KNaO in No. 129 / r2SCAN / ratio of maximum to minimum directional lattice thermal conductivity at room temperature from the Boltzmann transport equation with the r2SCAN functional: 1.63 / lattice thermal conductivity along the least conductive direction at room temperature (BTE, r2SCAN): 1.54 W/m·K / r2SCAN Boltzmann-equation mean phonon linewidth relative to frequency at room temperature: 5.7 % / κ_L along the highest-κ direction at room temperature (r2SCAN, BTE): 2.50 W/m·K / r2SCAN BTE mean free path Λ_50 at 50% thermal conductivity accumulation at room temperature: 1.8 nm / isotopically pure average lattice thermal conductivity at room temperature (r2SCAN, BTE): 2.18 W/m·K
KLiS in No. 129 / r2SCAN / ratio of maximum to minimum directional lattice thermal conductivity at room temperature from the Boltzmann transport equation with the r2SCAN functional: 1.67 / lattice thermal conductivity along the least conductive direction at room temperature (BTE, r2SCAN): 2.31 W/m·K / r2SCAN Boltzmann-equation mean phonon linewidth relative to frequency at room temperature: 3.2 % / κ_L along the highest-κ direction at room temperature (r2SCAN, BTE): 3.85 W/m·K / r2SCAN BTE mean free path Λ_50 at 50% thermal conductivity accumulation at room temperature: 15.2 nm / isotopically pure average lattice thermal conductivity at room temperature (r2SCAN, BTE): 3.38 W/m·K